DFT results

| crystal | case | method | remark | result |
|---|---|---|---|---|
| 4-layer stack of WSi2N4 in AbBcBbA BcCaCcB AbBcBbA BcCaCcB stacking | stacking notation starts at the bottom, capitals mark anions | rev-vdW-DF2 | not checked against measurements | fixed lattice constant (a = a_monolayer) 2.909 Å; interlayer binding energy per van der Waals gap 23.63 meV/Å²; potential step (top vacuum minus bottom vacuum) 140.0 mV; out-of-plane dipole moment per unit area P_2D (positive upward) 1.240 pC/m |
| interstitial Cl in loosely packed, low-density amorphous InGaZnO4 (4.75 g/cm³) | relative to ½Cl2 with EF at the conduction band minimum, for a site whose q = -1 configuration is chloride, Cl bridging Zn at 2.39 Å and In at 2.54 Å | HSE06 | a learned potential made the glass; not checked against measurements; one site in one model; includes a lasting rearrangement of the glass | defect formation energy E^f[X^q] for q = -1 -2.48 eV |